dimerized Si0.5Ge0.5(100)-(2×1) with all dimer atoms singly capped by chlorine, etch step (*Ge)(*Si)(*SiCl)GeCl + Cl2(g) → (*Si)(*SiCl)GeCl2 + *GeCl (Cl2 breaking the Ge-Ge back bond), at the Ge that starts bonded to Cl at 2.16, Si at 2.40, Si at 2.47 and Ge at 2.44 Å, whose 2.44 Å bond breaks, 1.22 nm² cell; r2SCAN+rVV10 (remark: one random arrangement of the alloy); Ge-Cl distance at the transition state (a bond that the reaction forms, shorter of two) 2.76 Å; Ge-Cl distance at the transition state (a bond that the reaction forms, longer of two) 2.91 Å; Cl-Cl distance at the transition state (a bond that the reaction breaks) 2.38 Å; Ge-Ge distance at the transition state (a bond that the reaction breaks) 2.54 Å
Ir on W's site in amorphous W50Si20N30, mean over sites; DFT-r2SCAN (remark: a learned potential made the glass); Bader charge of Ir -0.60 e; Bader volume of Ir 18.5 Å³; magnetic moment of Ir 0.0 μB; distance from Ir to its nearest atom 2.04 Å
*H2O + *I → *HI + *OH on the mixed Al/Ir-terminated IrAl(110) surface; RPBE//rev-vdW-DF2 (remark: not checked against measurements); reaction energy (each species adsorbed separately) 1.37 eV
O vacancy capturing one H in amorphous In-Zn-O (In:Zn = 1:1), averaged across sites; DFT-HSE06 (remark: a learned potential made the glass; not checked against measurements); reaction energy per H of filling the vacancy from H2 gas (negative if favourable) (charge 0 when empty and +1 when filled, Fermi level at the conduction band minimum) -0.59 eV; reaction energy per H of filling the vacancy from H2 gas (negative if favourable) (charge +2 when empty and +1 when filled, Fermi level at the conduction band minimum) -0.30 eV